DFT (r2SCAN) gives Na2FeAuAs2 (No. 115) a theoretical density of 6.12 g/cm^3, an energy above the lowest-energy combination of other phases of 67 meV/atom and a cohesive energy of 3.02 eV/atom.
DFT (r2SCAN) predicts that Rb2AgGaF6 (No. 225) has a theoretical density of 4.82 g/cm^3, an energy above the lowest-energy combination of other phases of -26 meV/atom and a cohesive energy of 3.94 eV/atom.
DFT (r2SCAN) predicts that NiZrS2 (No. 62) has a theoretical density of 5.17 g/cm^3, an energy above the lowest-energy combination of other phases of 11 meV/atom and a cohesive energy of 5.43 eV/atom.
DFT-PBE gives Pd4AuIn6 (P4/mmm) a theoretical density of 9.95 g/cm^3, an energy above the lowest-energy combination of other phases of 38 meV/atom, a cohesive energy of 3.28 eV/atom and a density of states at the Fermi level of 0.36 per eV per atom.
DFT (r2SCAN) gives LiZrIrSn (F-43m) a theoretical density of 9.64 g/cm^3, a cohesive energy of 4.87 eV/atom and a density of states at the Fermi level of 0.459 per eV per atom.
r2SCAN+rVV10 gives CsOsTeO6 (No. 91) a theoretical density of 6.89 g/cm^3 and a cohesive energy of 4.60 eV/atom.
DFT (r2SCAN) gives BaZn4Ge4 (No. 87) a theoretical density of 5.99 g/cm^3, an energy above the lowest-energy combination of other phases of 194 meV/atom, a cohesive energy of 2.67 eV/atom and a density of states at the Fermi level of 0.28 per eV per atom.
DFT (r2SCAN) predicts that LiAg2F4 (No. 121) has a theoretical density of 4.98 g/cm^3, an energy above the lowest-energy combination of other phases of 74 meV/atom and a cohesive energy of 3.28 eV/atom.
r2SCAN+rVV10 predicts that AuTcF7 (No. 2) has a theoretical density of 5.52 g/cm^3, an energy above the lowest-energy combination of other phases of 16 meV/atom and a cohesive energy of 3.70 eV/atom.
r2SCAN+U+rVV10 predicts that PbFeU6O16 (No. 71) has a theoretical density of 10.37 g/cm^3, an energy above the lowest-energy combination of other phases of 4 meV/atom and a density of states at the Fermi level of 0.31 per eV per atom.
r2SCAN+rVV10 gives BaPdCl4 (No. 131) a theoretical density of 3.41 g/cm^3, an energy above the lowest-energy combination of other phases of 60 meV/atom and a cohesive energy of 3.80 eV/atom.
r2SCAN+rVV10 predicts that vacancy-ordered double perovskite Cs2ZrCl6 has a theoretical density of 3.45 g/cm^3, an energy above the lowest-energy combination of other phases of -161 meV/atom and a cohesive energy of 4.11 eV/atom. In the lab, it shows a density of 3.33 g/cm³ (cubic).
r2SCAN+rVV10 predicts that Tl2CdSiSe4 (No. 121) has a theoretical density of 6.74 g/cm^3, an energy above the lowest-energy combination of other phases of -9 meV/atom and a cohesive energy of 3.31 eV/atom.
r2SCAN+rVV10 predicts that Ba3Ca3GaBi2F (No. 38) has a theoretical density of 5.08 g/cm^3 and a cohesive energy of 3.60 eV/atom.
DFT (r2SCAN) gives CeNi2Al5 (Immm) a theoretical density of 4.89 g/cm^3, a cohesive energy of 4.52 eV/atom and a density of states at the Fermi level of 0.50 per eV per atom.
DFT-PBE predicts that CeCu2P2 (I4/mmm) has a theoretical density of 6.78 g/cm^3, an energy above the lowest-energy combination of other phases of 37 meV/atom, a cohesive energy of 4.42 eV/atom and a density of states at the Fermi level of 0.61 per eV per atom.
DFT-PBE gives CsCuWSe4 (No. 82) a theoretical density of 5.18 g/cm^3, an energy above the lowest-energy combination of other phases of -15 meV/atom and a cohesive energy of 3.94 eV/atom.
DFT (r2SCAN) gives LiMn6Ge6 (No. 191) a theoretical density of 6.93 g/cm^3, an energy above the lowest-energy combination of other phases of 31 meV/atom, a cohesive energy of 3.56 eV/atom and a density of states at the Fermi level of 0.26 per eV per atom.
DFT-PBE gives Cs2BaEuI6 (No. 146) a theoretical density of 3.74 g/cm^3, an energy above the lowest-energy combination of other phases of 8 meV/atom and a cohesive energy of 2.98 eV/atom.
r2SCAN+U predicts that VSbO4 (Cmmm) has a theoretical density of 5.94 g/cm^3 and an energy above the lowest-energy combination of other phases of 26 meV/atom. As measured, VSbO4 (P42/mnm) has a density of 5980 kg/m³.
DFT (r2SCAN) predicts that CaLu2HfO4F4 (No. 82) has a theoretical density of 7.85 g/cm^3 and a cohesive energy of 6.65 eV/atom.
r2SCAN+U predicts that LiCrVF6 (No. 163) has a theoretical density of 3.89 g/cm^3 and an energy above the lowest-energy combination of other phases of 18 meV/atom.
DFT-PBE gives Ba2ZnP2 (No. 72) a theoretical density of 4.63 g/cm^3, an energy above the lowest-energy combination of other phases of -50 meV/atom and a cohesive energy of 3.30 eV/atom.
DFT (r2SCAN) predicts that Li4BeTeBr4 (No. 156) has a theoretical density of 3.29 g/cm^3 and a cohesive energy of 3.22 eV/atom.